Simulation summary

We ran PBE on a (100)-oriented surface of FeTeSe in Pmn2_1, #31 (5.6 Å slab) (remark: doubtful) and found that its work function is 4.8 eV.

We ran PBEsol on a (100)-oriented surface of Nb2WMo2 in C2/m, #12 (6.5 Å slab) and found that its work function is 3.6 eV.